compound	symmetry	theory	result
ScCrBr6	P-31c, No. 163	r2SCAN with spin–orbit coupling	magnetic anisotropy constant -0.0037 MJ/m³; magnetic anisotropy energy -0.0052 meV per magnetic atom
YFeC	Imma	r2SCAN with spin–orbit coupling	magnetic anisotropy constant 1.51 MJ/m³; magnetic anisotropy energy 0.45 meV per magnetic atom
La2Mg2Ni15	R-3m	r2SCAN with spin–orbit coupling	magnetic anisotropy constant 0.27 MJ/m³; magnetic anisotropy energy 0.028 meV per magnetic atom; magnetic anisotropy field 2.7 T; magnetic hardness parameter 2.34; bound on the energy product 12 kJ/m³
LaFeSi	P4/nmm, No. 129	r2SCAN with spin–orbit coupling	magnetic anisotropy constant 0.16 MJ/m³; magnetic anisotropy energy 0.061 meV per magnetic atom
V3Te4	C2/m, No. 12	r2SCAN with spin–orbit coupling	magnetic anisotropy constant 1.06 MJ/m³; magnetic anisotropy energy 0.38 meV per magnetic atom; magnetic anisotropy field 5.6 T; magnetic hardness parameter 2.43; bound on the energy product 45 kJ/m³
NbWMn4	F-43m, No. 216	r2SCAN with spin–orbit coupling	magnetic anisotropy constant 9.13 MJ/m³; magnetic anisotropy energy 1.2 meV per magnetic atom
MnNi4Ga3	R-3m	r2SCAN with spin–orbit coupling	magnetic anisotropy constant -0.12 MJ/m³; magnetic anisotropy energy -0.070 meV per magnetic atom
HfCoRhPt	Pmmm, No. 47	r2SCAN with spin–orbit coupling	magnetic anisotropy constant 0.84 MJ/m³; magnetic anisotropy energy 0.31 meV per magnetic atom; magnetic anisotropy field 6.3 T; magnetic hardness parameter 3.06; bound on the energy product 22 kJ/m³
Ca2LaCo4Ga2	C2/m, No. 12	r2SCAN with spin–orbit coupling	magnetic anisotropy constant 0.30 MJ/m³; magnetic anisotropy energy 0.081 meV per magnetic atom; magnetic anisotropy field 2.3 T; magnetic hardness parameter 1.91; bound on the energy product 20 kJ/m³
Cr3MnB4	Pmm2, No. 25	r2SCAN with spin–orbit coupling	magnetic anisotropy constant 0.11 MJ/m³; magnetic anisotropy energy 0.024 meV per magnetic atom
Ca2Ni16In	R3m, No. 160	r2SCAN with spin–orbit coupling	magnetic anisotropy constant 0.80 MJ/m³; magnetic anisotropy energy 0.075 meV per magnetic atom; magnetic anisotropy field 5.0 T; magnetic hardness parameter 2.51; bound on the energy product 32 kJ/m³
V3Fe4	R-3, No. 148	r2SCAN with spin–orbit coupling	magnetic anisotropy constant 0.010 MJ/m³; magnetic anisotropy energy 0.0008 meV per magnetic atom
Fe5Ni6Ir	Immm	r2SCAN with spin–orbit coupling	magnetic anisotropy constant 0.80 MJ/m³; magnetic anisotropy energy 0.062 meV per magnetic atom; magnetic anisotropy field 1.2 T
Mg3NbCo8	P3m1, No. 156	r2SCAN with spin–orbit coupling	magnetic anisotropy constant 0.78 MJ/m³; magnetic anisotropy energy 0.095 meV per magnetic atom; magnetic anisotropy field 2.2 T; magnetic hardness parameter 1.09; bound on the energy product 164 kJ/m³
Fe4Ni3	I4/mmm, No. 139	r2SCAN with spin–orbit coupling	magnetic anisotropy constant 0.36 MJ/m³; magnetic anisotropy energy 0.026 meV per magnetic atom; magnetic anisotropy field 0.45 T; magnetic hardness parameter 0.34; bound on the energy product 561 kJ/m³
GaMoF6	R-3, No. 148	r2SCAN with spin–orbit coupling	magnetic anisotropy constant -0.24 MJ/m³; magnetic anisotropy energy -0.15 meV per magnetic atom
CrNi12Al3	P4/mmm, No. 123	r2SCAN with spin–orbit coupling	magnetic anisotropy constant -0.026 MJ/m³; magnetic anisotropy energy -0.028 meV per magnetic atom
V2Cr2C3	C2/m, No. 12	r2SCAN with spin–orbit coupling	magnetic anisotropy constant 0.054 MJ/m³; magnetic anisotropy energy 0.011 meV per magnetic atom
ZnMnScS4	Imma, No. 74	r2SCAN with spin–orbit coupling	magnetic anisotropy constant 0.069 MJ/m³; magnetic anisotropy energy 0.059 meV per magnetic atom; magnetic anisotropy field 0.51 T; magnetic hardness parameter 0.86; bound on the energy product 23 kJ/m³
NiPt	R-3m, No. 166	r2SCAN with spin–orbit coupling	magnetic anisotropy constant 3.52 MJ/m³; magnetic anisotropy energy 0.59 meV per magnetic atom; magnetic anisotropy field 18 T; magnetic hardness parameter 4.30; bound on the energy product 48 kJ/m³
ScFe2B2C	I4/mmm, No. 139	r2SCAN with spin–orbit coupling	magnetic anisotropy constant -0.65 MJ/m³; magnetic anisotropy energy -0.13 meV per magnetic atom
Ti2CrIn	P4/mmm, No. 123	r2SCAN with spin–orbit coupling	magnetic anisotropy constant -0.056 MJ/m³; magnetic anisotropy energy -0.023 meV per magnetic atom
VFeB	Cmcm, No. 63	r2SCAN with spin–orbit coupling	magnetic anisotropy constant 0.35 MJ/m³; magnetic anisotropy energy 0.065 meV per magnetic atom; magnetic anisotropy field 1.1 T; magnetic hardness parameter 0.84
CuVP2S6	P1, No. 1	r2SCAN with spin–orbit coupling	magnetic anisotropy constant 0.011 MJ/m³; magnetic anisotropy energy 0.014 meV per magnetic atom
FePt2Cu	I4/mmm, No. 139	r2SCAN with spin–orbit coupling	magnetic anisotropy constant 0.69 MJ/m³; magnetic anisotropy energy 0.24 meV per magnetic atom; magnetic anisotropy field 2.0 T; magnetic hardness parameter 1.09; bound on the energy product 147 kJ/m³
Fe2Ga	P-62m, No. 189	r2SCAN with spin–orbit coupling	magnetic anisotropy constant 0.069 MJ/m³; magnetic anisotropy energy 0.0081 meV per magnetic atom; magnetic anisotropy field 0.11 T; magnetic hardness parameter 0.18; bound on the energy product 129 kJ/m³
NaCoVSe3	P21/m	r2SCAN with spin–orbit coupling	magnetic anisotropy constant 1.57 MJ/m³; magnetic anisotropy energy 0.60 meV per magnetic atom
ordered MnAs0.5P0.5	P-6m2, No. 187	r2SCAN with spin–orbit coupling	magnetic anisotropy constant -1.15 MJ/m³; magnetic anisotropy energy -0.22 meV per magnetic atom
YMo2Fe10	Immm, No. 71	r2SCAN with spin–orbit coupling	magnetic anisotropy constant 0.014 MJ/m³; magnetic anisotropy energy 0.0015 meV per magnetic atom
TiFeNi14	P4/mmm	r2SCAN with spin–orbit coupling	magnetic anisotropy constant 0.19 MJ/m³; magnetic anisotropy energy 0.014 meV per magnetic atom; magnetic anisotropy field 0.62 T; magnetic hardness parameter 0.64; bound on the energy product 115 kJ/m³
V6AuSn	Pm-3, No. 200	r2SCAN with spin–orbit coupling	magnetic anisotropy constant -0.58 MJ/m³; magnetic anisotropy energy -0.073 meV per magnetic atom
Sr3Fe2O5Br2	I4/mmm	r2SCAN with spin–orbit coupling	magnetic anisotropy constant -0.27 MJ/m³; magnetic anisotropy energy -0.17 meV per magnetic atom